DFT results

formula	case	method	remark	result
Si–O bond-breaking reaction of HF with the titanium silicate cluster SiF<sub>3</sub>-OTi(OH)<sub>3</sub> in water	extra explicit waters: 3, etchant: 1 M, mechanism: associative	LC-ωPBE-D3(BJ)/SMD//B3LYP-D4	this method missed its lab check; includes the metal's uptake of water; the metal may hold too few waters; forms with a further bridge, which can be much lower, were left out	Gibbs energy of the third intermediate relative to the separated reactants (adduct, 25 °C) -16.4 kJ/mol; Gibbs energy of the fourth intermediate relative to the separated reactants (adduct, 25 °C) -9.6 kJ/mol; Gibbs energy of the fifth transition state relative to the separated reactants (Si-O breaks, 25 °C) 15.8 kJ/mol; Gibbs energy of the product complex relative to the separated reactants (25 °C) -6.1 kJ/mol
aqueous cleavage of the Si-N bond of the silicon oxynitride cluster model Si(OSiH<sub>3</sub>)(NH<sub>2</sub>)<sub>2</sub>-NHSiH<sub>3</sub> by two HF	associative route in 1 M pre-associated etchant with 3 extra explicit solvent waters	PBE0-D3(BJ)/SMD//B3LYP-D4	this method missed its lab check	Gibbs energy of the third intermediate relative to the separated reactants (adduct, 25 °C) -52.9 kJ/mol; Gibbs energy of the fourth transition state relative to the separated reactants (2 H transfers, 25 °C) -42.8 kJ/mol; Gibbs energy of the fourth intermediate relative to the separated reactants (adduct, 25 °C) -65.0 kJ/mol; Gibbs energy of the fifth transition state relative to the separated reactants (2 H transfers, 25 °C) -49.6 kJ/mol; Gibbs energy of the fifth intermediate relative to the separated reactants (adduct, 25 °C) -78.7 kJ/mol; Gibbs energy of the sixth transition state relative to the separated reactants (Si-N breaks, 25 °C) -60.1 kJ/mol